Simulation summary

1. cubic BaMoO3, element: O, hole: whole: r2SCAN, with a whole hole (remark: may be 1 to 2 eV off in a magnet with no gap) energy of the first inflection in the oxygen K-edge XANES in the full core-hole (FCH) approximation 530.0 eV, full-core-hole first-peak position in O 1s XAS 530.6 eV, energy of the strongest O K-edge peak (full core hole) 535.5 eV